According to r2SCAN on HSE06 geometries, La on Zr's site next to Sc on Zr's site in monoclinic ZrO2 (space group P21/c) (charge -1, spin 1/2, about C1 symmetry, nucleus: Zr with 7 O at 2.02 to 2.37 Å, 2.09 Å from the atom with the most spin) (remark: this charge is never the stable one; the isotropic part is numerically unsure by about 3 MHz; the isotropic part lacks core polarization; in a test radical the isotropic part was over 25% off the all-electron value) has a ⁹¹Zr Fermi contact term A_iso of 12.1 MHz.